DFT results

Q: What does r2SCAN meta-GGA give for the (116) face of Mg1 Mn2 O2 P2 Sr2 (I-4m2)?
A: The work function is 3.34 eV.